First-principles data

F diffusion along the Σ13 (510)[001] symmetric tilt grain boundary in bcc Mo | RPBE (remark: the same calculation in r2SCAN missed its lab check) | E$_{seg}$ relative to the most stable bulk Mo site (negative = bound) -2.71 eV